Calculated properties

[ωB97M-V//ωB97X-D3(BJ)] gas-phase dissociative electron attachment e⁻ + GeH2Et → GeH2⁻ + C2H5 (remark: not checked against measurements): thermochemical threshold energy at 0 K = 0.92 eV
[RPBE ΔSCF on r²SCAN+rVV10 geometries] bare NiAl(110), surface Ni atom (bonded to 6 Al and 4 Ni, and to Ti of the adsorbate; 0.1 Å below the adsorbate-free surface's top heavy atom) beside intact adsorbed TiBr4, coverage 1.08 per nm² (remark: its lab check passed, but had no case like this): core-level Ni 2p3/2 binding energy (from the Fermi level, calibrated to one measured line) = 853.38 eV, core-level Ni 2p3/2 binding-energy shift (relative to the substrate's own line) = 0.51 eV
[ωB97M-V//ωB97X-D3(BJ)] reactant complex of the gas-phase oxygen transfer Ir(MeCp) + N2O → IrO(MeCp) + N2, triplet multiplicity (remark: not checked against measurements; strong spin-orbit coupling is left out): enthalpy at 298 K relative to the separated reactants = -108.4 kJ/mol
[r²SCAN+rVV10] a-Si3N4 slab terminated by NH2 (4.3 nm⁻²) and NH (4.3 nm⁻²), reaction hexyne → C6H10* (in which the surface's Si-N bond parts; hexyne = 3-hexyne), 1.16 nm² surface unit cell (remark: one patch of a glass that a learned potential made; the reference surface relaxed to a lower form; the slab has a lower form; the surface rearranged as it relaxed): C-Si distance at the transition state (a bond that the reaction forms) = 2.31 Å, C-N distance at the transition state (a bond that the reaction forms) = 2.09 Å, Si-N distance at the transition state (a bond that the reaction breaks) = 1.81 Å, lower bound on the transition state's imaginary frequency = 322 cm-1
[HSE06 + transition-state theory with r²SCAN prefactors] V_O defect in amorphous Ga-Zn oxide, Ga/Zn = 1/5, 150-atom cell, configuration 1 (remark: a learned potential made the glass; not checked against measurements): activation energy of the defect's diffusivity (charge +2, 100 to 400 °C) = 1.48 eV, log10 of the diffusivity's Arrhenius prefactor in cm²/s (charge +2, 100 to 400 °C) = -1.6
[GGA-PBEsol] tetragonal (P42/nmc) HfO2 doped with Al on 6.25% of the cation sites, with compensating vacancies on 1.56% and uncompensated vacancies on 1.56% of the O sites, fully relaxed, single Hf30Al2O62 SQS (remark: the same calculation in r2SCAN+rVV10 missed its lab check; the tetragonal cell is distorted, and is tetragonal only on average; the cell is held, and may deform if free): mean static permittivity (at fixed strain) = 29.3, lowest principal static permittivity (at fixed strain) = 21.9, middle principal static permittivity (at fixed strain) = 31.6, highest principal static permittivity (at fixed strain) = 34.5
[optB88-vdW//rev-vdW-DF2] SiF3 adsorbed on Ir(211) precovered with 16.4 Si per nm², 1.09 nm² cell (remark: the same calculation in rev-vdW-DF2 missed its lab check on clean surfaces; the surface itself rearranges; the layer rearranges into a lower form than its reference; the layer is metastable): formation energy (against HF(g), SiH4(g) and H2(g)) = -4.84 eV, change in adsorption energy from the clean surface (positive if weaker) = 0.57 eV
[HSE06 on r²SCAN+rVV10 geometries] sphalerite-type Al0.67Sc0.33N with 6.25% Be occupancy of the cation sites and a compensating vacancy fraction of 2.08% on the N sites, fully relaxed, single Al29Sc16Be3N47 SQS (remark: not checked against measurements): highest filled level relative to the wurtzite phase's (aligned at the anions) = -0.07 eV, lowest empty level relative to the wurtzite phase's (aligned at the anions) = -0.86 eV
[r²SCAN+rVV10] freestanding Hf0.5Zr0.5O2 membrane with (101) faces and 5 cation layers, derived from the tetragonal P42/nmc polymorph, indices defined for lattice constants 3.6, 3.6, 5.2 Å, hafnium and zirconium occupying alternate planes, double-sided adsorption with 3 NH3 per side in a 45 Å² cell (remark: not checked against measurements; it may have no barrier to the lower form; only metastable): polar displacement of the cations relative to the anions in the film's middle (in-plane magnitude) = 0.028 Å, polar displacement of the cations relative to the anions in the film's middle (out-of-plane magnitude) = 0.002 Å
[GGA-PBEsol] C11b MoSi2(110) homojunction with an interfacial carbon coverage of 11.3 atoms/nm², bottom-to-top order, close-packed directions parallel (remark: the same calculation in r2SCAN missed its lab check; an idealized interface; the parted faces rebuild; a lower structure may exist): work of separation (at the weakest cut) = 3.19 J/m²
[ωB97M-V/SMD//B3LYP-D4 with no outer waters] aqueous conversion of [MoO2(C4H4O6)(OH)(H2O)]⁻ (distorted octahedral, singlet, ligand bound by 1 alcohol O and 1 carboxyl O, protonated at alcohol O and carboxyl O) to [MoO2(C4H4O6)(OH)]⁻ (square pyramidal, singlet, ligand bound by 1 alcohol O and 1 carboxyl O, protonated at alcohol O and carboxyl O), balanced by liquid water; ligand, in any protonation state: L-tartrate (remark: not checked against measurements): standard Gibbs energy change at 25 °C = -6.6 kJ/mol
[harmonic transition-state theory on r²SCAN+rVV10//rev-vdW-DF2] decomposition of surface-bound CH3CH2CH2C to surface-bound CH3CH2CHC and hydrogen adatom on Ru(10-15) (remark: the same calculation in rev-vdW-DF2 missed its lab check on barriers): log10 of the forward rate constant in s⁻¹ (200 °C) = 9.3, log10 of the forward rate constant in s⁻¹ (300 °C) = 9.9, log10 of the forward rate constant in s⁻¹ (400 °C) = 10.4, log10 of the backward rate constant in s⁻¹ (300 °C, per site at unit coverages) = 5.2
[RPBE//r²SCAN+rVV10] bare W(110), reaction C6H6N* + NH3 → aniline + NH2* at a full inhibitor layer of aniline (bound by aniline → C6H6N* + ½ H2; 2.0 per nm²), 1.48 nm² cell (remark: r2SCAN+rVV10 missed its lab check on layers' densities and losses; the reference surface relaxed to a lower form): reaction energy (from the separated reactants to the adsorbed products) = 0.67 eV, reaction energy (from the separated reactants to the separated products) = 0.01 eV, desorption energy of the gaseous product = -0.66 eV
[ωB97M-V/C-PCM//B3LYP-D4 with no outer waters and a literature proton hydration energy] acid dissociation [Fe(NH3)3(H2O)3]²⁺ ⇌ [Fe(NH3)3(OH)(H2O)]⁺ + H2O + H⁺ in water (remark: the same calculation in ωB97M-V/SMD missed its lab check): pKa at 25 °C = 8.2
[scalar-relativistic PBE0] an isolated pair of neutral Rb and Cd atoms, lowest electronic state found, spin-unrestricted (remark: unlike r2SCAN's): net number of unpaired spins (0.4 Å apart) = 1
[rev-vdW-DF2] single germanium solute atom on a substitutional site 2.5 Å below the (111) surface of molybdenum: height of Ge above the clean surface's top atoms = -2.53 Å, displacement of Ge from the lattice site = 0.08 Å, distance from Ge to the nearest Mo = 2.54 Å, Bader charge of Ge = -0.36 e, largest displacement of a host atom = 0.04 Å
[ωB97M-V//PBE0-D3(BJ)] the gas-phase reaction Te(OEt)2 → Te(OEt) + OEt (remark: not checked against measurements): bond dissociation enthalpy at 298 K = 229.5 kJ/mol, Gibbs energy of reaction at 298 K and 1 bar = 170 kJ/mol, Gibbs energy of reaction at 500 K and 1 bar = 127 kJ/mol, Gibbs energy of reaction at 700 K and 1 bar = 85 kJ/mol
[r²SCAN on r²SCAN+rVV10 geometries] bare Cu(111) surface, surface Cu atom (bonded to 9 Cu, and to O of the adsorbate; 0.1 Å above the adsorbate-free surface's top heavy atom) beside intact adsorbed EtOH, surface concentration Γ = 1.14 nm⁻²: Bader charge of Cu (ground state) = 0.16 e, Bader charge of Cu (with the core hole, counting its charge) = 0.66 e
[HSE] MgO in Fm-3m, Al on Mg's site next to a vacancy of Mg, in the lowest form on its migration path (remark: a rival form or path lies close; not checked against measurements): lowest principal value of the elastic dipole (positive if it expands the crystal) (charge -1, Fermi level at the valence band top) = -1.7 eV, middle principal value of the elastic dipole (positive if it expands the crystal) (charge -1, Fermi level at the valence band top) = -1.7 eV, highest principal value of the elastic dipole (positive if it expands the crystal) (charge -1, Fermi level at the valence band top) = -0.4 eV
[HSE06 on r²SCAN geometries] InGaZnO4 in a low-density amorphous state at 5.53 g/cm³, Zn atom (bonded to 4 O at 1.85 to 2.06 Å), defect-free quenched configuration #7 (remark: such values missed their lab check; a learned potential made the glass): quadrupole coupling C_Q of ⁶⁷Zn = -27.2 MHz
[PBEsol + Boltzmann transport with a constant relaxation time] Ba3Al5 in P63/mmc, r2SCAN structure (remark: the same calculation in r2SCAN missed its lab check on Hall coefficients for a constant mean free path; the mean Hall coefficient's sign depends on the scattering that is assumed): ordinary weak-field Hall coefficient at 295 K (negative if electron-like) (field along a) = 2.32 ×10⁻¹⁰ m³/C, ordinary weak-field Hall coefficient at 295 K (negative if electron-like) (field along c) = -10.4 ×10⁻¹⁰ m³/C, ordinary weak-field Hall coefficient at 295 K (negative if electron-like) (averaged over directions) = -1.94 ×10⁻¹⁰ m³/C
[HSE] CuAu-ordered Ga0.5Al0.5As in P-4m2, ruthenium-on-gallium substitution, chemically ordered alloy: emission width at 300 K (electron capture at charge +1) = 0.24 eV
[r²SCAN+rVV10] Nb(110) with a terrace Cl density of 0.8 per nm², etch step *Nb + *Cl → NbCl(g) (the Nb is an adatom, and takes Cl from the terrace), surface unit cell of 1.23 nm² (remark: the open-shell product is less sure): zero-point correction to the reaction energy (to the separated products) = -0.05 eV
[RPBE on r²SCAN+rVV10 geometries] one W atom on free-standing monolayer 1T-HfS2 with two S vacancies, one in each face and as close as they can be (remark: the same calculation in r2SCAN+rVV10 missed its lab check): binding energy (at its deepest site, against the free atom, positive if bound) = 4.66 eV, energy relative to the free atom (at the transition state for passing through) = -3.12 eV, energy relative to an adatom on the pristine sheet (at its deepest site) = -0.60 eV, energy relative to an adatom on the pristine sheet (at the transition state for passing through) = 0.95 eV